Computed values

formula  space group  case  functional  remark  result
Al4NiLu  Cmcm, #63  crystal structure from r2SCAN, cell edges a, c, b in order of increasing length  r2SCAN + Boltzmann transport with a constant mean free path  not checked against measurements  transverse orbital magnetoresistance ratio averaged over three axes for field times mean free path of 100 T nm 2.5 %; transverse orbital magnetoresistance ratio averaged over three axes for field times mean free path of 1000 T nm 52 %; relative resistivity change from orbital motion in a longitudinal magnetic field, averaged over three axes at Bℓ = 100 T nm 1.7 %; relative resistivity change from orbital motion in a longitudinal magnetic field, averaged over three axes at Bℓ = 1000 T nm 26 %
Pt(111) surface carrying 5.0 adsorbed bromine atoms per nm², with no termination before adsorption  -  surface unit cell of 0.80 nm²  r2SCAN+rVV10  r2SCAN+rVV10's magnetism here may be an artefact  total number of ruptured back bonds in the cell 0.0
Pd on Ir(100) in pseudomorphic registry  -  -  RPBE  the same calculation in r2SCAN+rVV10 missed its lab check on wetting; this method wrongly makes the bulk metal magnetic  layer 1 addition energy per atom, relative to the equilibrium bulk metal (negative: wets) -0.53 eV; energy change per atom on transferring metal from its unstrained bulk to monolayer 2 -0.02 eV; energy change per atom on transferring metal from its unstrained bulk to monolayer 3 0.05 eV; areal energy cost of depositing the first monolayer from the bulk metal (negative if favorable) -1.12 J/m2
AlN(0001) with a mixed 3:1 NH2:NH3 termination covering all outermost Al atoms  -  etch step *Al + *NH2 + HF(g) + NH3(g) → *Al-F + NH3(g) + NH3(g) (HF turning NH2 into NH3, with NH3 as the proton's relay), 1.00 nm² supercell  r2SCAN+rVV10  not checked against measurements; includes a rearrangement after desorption; the polar slab has an unscreened field  ΔE for desorbing both volatile reaction products -1.89 eV
Σ59 (553)[1-10] symmetric tilt grain boundary in rock-salt ZrN  -  -  PBEsol + Landauer transport  the same calculation in r2SCAN missed its lab check on pure metals' clean boundaries  specific resistance 1.72 fΩ m²; mean electron reflectivity 66.7 %; G/A (Landauer) 0.3870 ×10¹⁵ S/m²
diamond cubic Si  Fd-3m  vacancy of Si, in its lowest form at each charge  DFT-r2SCAN  -  elastic dipole P at charge +2, Fermi level at the valence band maximum, with P_ij = P δ_ij (positive for expansion of the host) -2.6 eV
CHNH2 adsorbate on the Co/Si-terminated CoSi(100) facet  -  -  rev-vdW-DF2  -  q_Bader(ads) -0.62 e; Δφ on adsorption at 1.17 nm² per adsorbate -0.70 eV; harmonic ν_max of the adsorbate 3454 cm-1
α-quartz SiO2  -  F dopant on an O site neighboring a F dopant on an O site, C1-symmetric defect with net charge 0  RPBE at r2SCAN's lattice  the structure may be metastable in r2SCAN  length of the shortest F–Si bond at the defect center 1.591 angstrom; 2nd shortest F–Si bond length at the defect 1.616 angstrom
amorphous InGaZnO4 quenched at 3 K/ps  -  O atom (bonded to 2 Ga and 2 Zn; 3.39 Å from the defect) at an O vacancy holding one H (charge +1; as H on metal; the missing O was bonded to 2 In and 1 Ga; nearest metals Ga at 1.8 Å, In at 2.0 Å, In at 2.4 Å, Zn at 3.2 Å and Zn at 3.3 Å)  LAK on r2SCAN geometries  such values missed their lab check; a learned potential made the glass  ¹⁷O quadrupolar coupling constant C_Q 3.05 MHz
amorphous In-Ga-Zn oxide (In:Ga:Zn = 2:1:2)  -  O atom (bonded to 1 In, 1 Ga and 1 Zn; 3.52 Å from the defect) at an O vacancy holding two H (charge +2; as one H on metal and a hydroxyl; the missing O was bonded to 2 In and 2 Zn; nearest metals In at 2.2 Å, In at 2.6 Å, Zn at 2.7 Å, Zn at 3.0 Å and In at 3.8 Å)  HSE06 on r2SCAN geometries  such values missed their lab check; a learned potential made the glass; the structure isn't a minimum in HSE06  ¹⁷O quadrupolar coupling constant C_Q 4.35 MHz
a-GaZnO (Ga:Zn = 1:5)  -  Zn atom (bonded to 4 O at 1.96 to 2.00 Å), undefected host, quenched structure no. 2  r2SCAN with semicore states  such values missed their lab check; a learned potential made the glass  zinc-67 quadrupolar coupling C_Q -15.4 MHz
TiO2 (rutile)  -  (101) film strained 25% of the way to the lattice of SnO2, space group P1, the ideal rutile cell's axes  DFT-PBEsol  not checked against measurements; its symmetry isn't settled; undoped rutile TiO2 comes out much too soft  average polar displacement of Ti along a 0.001 angstrom; mean Ti polar displacement along the b axis 0.000 angstrom; mean Ti polar displacement along the c axis 0.000 angstrom; ionic polarisation using formal charges 0.1 μC cm⁻²